Calculations on intermetallic CrRh2Pt in #119 with r2SCAN yield a ΔE_f of -0.2 eV atom⁻¹. With r2SCAN, we obtain for BaTe4O9 in #15 a ΔE_f of -1.5 eV atom⁻¹. With r2SCAN, we obtain for intermetallic ZrNiRhPd in #47 a ΔE_f of -0.7 eV atom⁻¹. Calculations on intermetallic LiMg2In3 in #65 with r2SCAN yield a ΔE_f of -0.2 eV atom⁻¹. With r2SCAN, we obtain for Ir2PtZn4 in Cmmm a ΔE_f of -0.3 eV atom⁻¹. Calculations on thortveitite-type Cu2As2O7 with r2SCAN+U yield a ΔE_f of -1.2 eV atom⁻¹. With r2SCAN, we obtain for La4AgSnO in Cmcm a ΔE_f of -1.2 eV atom⁻¹. With r2SCAN+rVV10, we obtain for C10H14F3NO3S in #4 a ΔE_f of -0.5 eV atom⁻¹. Calculations on rubidium bismuth neptunium oxide (Rb3BiNp2O9) in #164 with r2SCAN+U yield a ΔE_f of -2.5 eV atom⁻¹. With r2SCAN+rVV10, we obtain for C14H11N3S2 in #2 a ΔE_f of 0.0 eV atom⁻¹. Calculations on cesium ruthenium indium hydride (CsRuInH6) in #149 with r2SCAN yield a ΔE_f of -0.2 eV atom⁻¹. Calculations on hafnium vanadium oxide (HfVO4) in #109 with r2SCAN+U yield a ΔE_f of -3.1 eV atom⁻¹. With r2SCAN+rVV10, we obtain for rubidium lanthanum praseodymium telluride (Rb3La2PrTe6) in #12 a ΔE_f of -1.7 eV atom⁻¹. With r2SCAN, we obtain for Na4CrO5 in I4 a ΔE_f of -1.8 eV atom⁻¹. With r2SCAN+rVV10, we obtain for lanthanum zirconium antimonide (LaZrSb) in #139 a ΔE_f of -1.0 eV atom⁻¹. Calculations on intermetallic Sc4Ga3Sn in #44 with r2SCAN yield a ΔE_f of -0.7 eV atom⁻¹. Calculations on KSrNpBr6 in P-31c with r2SCAN+U yield a ΔE_f of -2.1 eV atom⁻¹. With r2SCAN, we obtain for intermetallic Ru2Pt in #164 a ΔE_f of 0.0 eV atom⁻¹. Calculations on cesium yttrium manganese selenide (CsYMnSe3) in #63 with r2SCAN+rVV10 yield a ΔE_f of -1.7 eV atom⁻¹. With r2SCAN, we obtain for intermetallic TiW3 in #225 a ΔE_f of 0.0 eV atom⁻¹. Calculations on C12H8Br2N4Ni in #58 with r2SCAN+rVV10 yield a ΔE_f of 0.0 eV atom⁻¹. With r2SCAN+rVV10, we obtain for yttrium tin telluride (YSn2Te4) in #63 a ΔE_f of -0.7 eV atom⁻¹. Calculations on potassium protactinium uranium selenide (K2PaUSe4) in #10 with r2SCAN+rVV10 yield a ΔE_f of -1.6 eV atom⁻¹. With r2SCAN+rVV10, we obtain for copper scandium telluride (CuScTe2) in #12 a ΔE_f of -0.9 eV atom⁻¹.